First-principles data

At the DFT-PBEsol level, BaMg2Pt (space group R3m) shows a ΔEf of -0.5 eV per atom. According to DFT-r2SCAN, W3Rh5 (space group Amm2) (remark: without LO-TO splitting) has a highest phonon wavenumber at q = 0 (without LO–TO splitting) of 246 cm^-1. At the DFT-PBEsol level, TiTaMo2 (space group Pmmm) shows a lowest optical phonon frequency at Γ (imaginary shown as negative) of 143.6 cm^-1, a λ of 0.841 and an electron mean free path (EMFP) at 300 K of 3.971 nm. According to DFT-r2SCAN, CaZn2N2 (space group P-3m1) has a mean atomic volume of 12 A^3/atom. At the DFT-PBEsol level, triclinic As1 Au2 In1 Se4 (space group P1, No. 1) shows a lattice parameter along the a axis of 5.499 angstrom, a cell length b of 6.477 angstrom, a c of 6.827 angstrom, a density ρ of 7.128 g/cm^3 and an average nearest-neighbour interatomic distance of 2.453 angstrom. At the RS-DDH level, orthorhombic Bi2 O2 S1 (space group Pnnm, No. 58) (uniaxially strained by -0.5% along [001]) shows a computed minimum direct band gap of 1.994 eV. At the PET-MAD-S 1.6+D3(BJ) (machine-learned potential) level, monoclinic Be2 F5 Rb1 (space group C2, No. 5) shows a lowest optical phonon frequency at Γ (imaginary shown as negative) of 71.42 cm^-1. According to HISS, Hg2Cd2Se2TeS (space group P1) has a computed minimum direct band gap of 1.099 eV and a reciprocal of the direction-averaged inverse hole effective mass of 0.215 m_0. According to DFT (LDA), tetragonal Ba1 Ca1 F4 (space group I4_1/amd, No. 141) has an effective mass of electrons of 0.50 m_0. Measurements on TiB2 (P6/mmm) find a resistivity of 9 μΩ cm (C32 hexagonal). At the DFT-r2SCAN level, AlB2-type TiB2 (remark: doubtful: two programs disagree under PBEsol) shows an intrinsic resistivity at 300 K of 7 μΩ-cm. At the Stillinger-Weber (force field) level, rhombohedral Hg1 Se1 Te3 Zn3 (space group R3m, No. 160) shows a mean atomic volume of 28 A^3/atom. At the r2SCAN0 level, monoclinic Cd1 Mg1 S1 Te1 (space group Cm, No. 8) shows a mean atomic volume of 28 A^3/atom.